crystal & symmetry & theory & ⟨dNN⟩ (W site, 4-fold coordination) [Å] \\
\hline
HfW2O6 (hafnium tungsten oxide) & C2 & PBEsol & 1.948 \\
WGeSiO6 & P2 & r2SCAN & 1.871 \\
WSiC2 & Pm & LDA & 2.042 \\
Ta2W2CN3 & Cm & PBEsol & 2.033 \\